crystal & symmetry & theory & remark & magnetic moment [μB per atom] \\
\hline
MgS & P63/mmc & DFT (r2SCAN) & - & 0.0 \\
orthorhombic BaAgScTe₃ & Pnma & DFT (r2SCAN) & - & 0.0 \\
rhombohedral MoO(OH) & R3m & r2SCAN+U & - & 0.0 \\
trigonal Tl₄Cu₆O₅ & P31c & r2SCAN+U & - & 0.0 \\
monoclinic Be₂SnAs₆ & C2/m & DFT (r2SCAN) & - & 0.0 \\
zincblende CaS & - & vdW-DF3-opt2 & - & 0.0 \\
trigonal ScZr₄B₄C₃ & P-3m1 & DFT (r2SCAN) & - & 0.0 \\
tetragonal TiCd₂Sb & P4/nmm & DFT (r2SCAN) & the magnetic order is undecided & 0.2 \\
triclinic KNa₂P₉ & P1 & hybrid DFT (HSE06) & - & 0.0 \\
rhombohedral SrLa₃Al₆Th₄Si₆O₁₀ & R3m & DFT (r2SCAN) & - & 0.0 \\
LaCuO3 & C2/m & r2SCAN+U & the magnetic order is undecided & 0.1 \\
LaMn3 & Pm & DFT (r2SCAN) & - & 0.1 \\